First-principles data

| Formula | System | Functional | Remark | Harmonic frequency [cm-1] |
|---|---|---|---|---|
| OH-terminated α-cristobalite SiO$_2$(101) with 4.9 single Si-OH groups per nm² | band of the O-H stretch of weakly hydrogen-bonded OH bonded to Hf and Si (one mode per cell) at the reacting site after the step Ta-O-H* + HfCl4 → Ta-O-HfCl3* + HCl (earlier: TaCl5 binds at O-H and loses Cl as HCl, then H2O replaces the grafted group's Cl with OH, releasing HCl (four times)), lateral cell size 1.6 nm² | rev-vdW-DF2 | such values missed their lab check in r2SCAN+rVV10; the product may have lower forms | 3409 |